Computed values

TiNb2VN4 (space group Pmm2) | r²SCAN | DOS within ~0.2 eV of EF: 0.422 states/eV per atom